SevenNet-l3i5 (machine-learned potential) run on rhombohedral ordered AlP0.5Sb0.5 (R3m), at 4 GPa finished: volume = 23.7 Å3/atom
SevenNet-0 (machine-learned potential) run on monoclinic Ti2CuPdAl2 (C2/m) finished: volume = 15.4 Å3/atom
DFT-r2SCAN run on monoclinic Ba2Cu3AgO4 (C2/m), -1% uniaxial strain along [010] finished: volume = 16.9 Å3/atom
DFT-r2SCAN run on tetragonal TiRuRhAl (P4mm) finished: volume = 13.9 Å3/atom